Q: What does r2SCAN, from the optical spectrum give for MnTe2 (space group P-3m1)?
A: The Drude plasma energy ħω_p is 3.98 eV.

Task: estimate the r2SCAN meta-GGA result for LuScNi4B4C2 (space group P4/mmm).
Answer: volumetric mass density 7.08 g/cm^3, decomposition energy (negative if stable) 3 meV per atom, cohesive energy of the solid 6.12 eV/atom and total DOS at the Fermi energy 0.55 per eV per atom

Task: estimate the r2SCAN meta-GGA result for ScTbB<sub>4</sub> (space group P6/mmm) (remark: 4f moments left out).
Answer: magnetic moment 0.00 Bohr magnetons per atom

Task: estimate the r2SCAN meta-GGA result for Ti<sub>2</sub>ZnN<sub>3</sub> (space group R3m).
Answer: volumetric mass density 5.51 g/cm^3, decomposition energy (negative if stable) 62 meV per atom, cohesive energy of the solid 5.50 eV/atom and total DOS at the Fermi energy 0.31 per eV per atom

Q: What does r2SCAN+rVV10 give for Zn<sub>2</sub>GeP<sub>2</sub>Te (space group I-4m2)?
A: The E<sub>f</sub> is -0.30 eV/atom.

Task: estimate the r2SCAN meta-GGA result for ScAlTeO6 (space group P321).
Answer: volumetric mass density 5.08 g/cm^3, decomposition energy (negative if stable) 24 meV per atom and cohesive energy of the solid 5.51 eV/atom

Q: What does r2SCAN meta-GGA give for Zn<sub>2</sub>Cu<sub>2</sub>Ca<sub>3</sub>P<sub>4</sub> (space group P-3m1)?
A: The volumetric mass density is 4.07 g/cm^3, the decomposition energy (negative if stable) is 0 meV per atom and the cohesive energy of the solid is 3.71 eV/atom.

Q: What does r2SCAN meta-GGA give for Al<sub>2</sub>Sr<sub>4</sub>NaB<sub>8</sub>O<sub>18</sub>Cl<sub>3</sub> (space group P4<sub>2</sub>nm)?
A: The volumetric mass density is 3.25 g/cm^3, the decomposition energy (negative if stable) is 21 meV per atom and the cohesive energy of the solid is 6.22 eV/atom.

Task: estimate the r2SCAN meta-GGA result for InPtNa<sub>4</sub> (space group P6<sub>3</sub>/mmc).
Answer: magnetic moment 0.00 Bohr magnetons per atom

Q: What does r2SCAN meta-GGA give for W<sub>3</sub>TaSi<sub>8</sub> (space group P4/mmm)?
A: The E<sub>f</sub> is -0.32 eV/atom.

Q: What does DFT (PBEsol) give for rock-salt yttrium monotelluride?
A: The calculated band gap is 0.00 eV.
When it is measured, the band gap is 0 eV (a metal, no gap).

Q: What does HSE06 hybrid DFT give for VRhIn<sub>2</sub>Zn<sub>2</sub>O<sub>9</sub> (space group Cmcm) (remark: with a line 75% as strong at 816 cm⁻¹)?
A: The wavenumber of the strongest Raman band above 50 cm⁻¹ at the HSE06 level is 892 cm⁻¹.

Task: estimate the r2SCAN+rVV10 result for PdNa<sub>2</sub>H<sub>4</sub> (space group I4/mmm).
Answer: K<sub>0</sub> 25 GPa

Task: estimate the Boltzmann equation in r2SCAN+U result for TiPtO<sub>4</sub> (space group I4<sub>1</sub>md) (temperature: 300).
Answer: κ<sub>l</sub>,avg (300 K, phonon BTE, r2SCAN+U) 18.23 W/(m K), minimum over directions of the lattice thermal conductivity κ<sub>l</sub> at 300 K from Boltzmann transport using r2SCAN with a Hubbard U correction 16.76 W/(m K), r2SCAN+U Boltzmann-transport phonon thermal conductivity anisotropy factor (highest/lowest direction) at T = 300 K 1.26, mean phonon Γ/ω at 300 K (r2SCAN+U BTE) 1.27 % and relative contribution of phonon coherences to the lattice thermal conductivity at 300 K (BTE, r2SCAN+U) 2.60 %

Task: estimate the r2SCAN meta-GGA result for the (110) facet of Mg<sub>4</sub>B<sub>6</sub>O<sub>12</sub>S (space group I-43m).
Answer: E<sub>vac</sub> − E<sub>VBM</sub> 6.51 eV

Task: estimate the r2SCAN+rVV10 result for the (221) facet of MoW<sub>3</sub> (space group Pm-3n).
Answer: work function 4.43 eV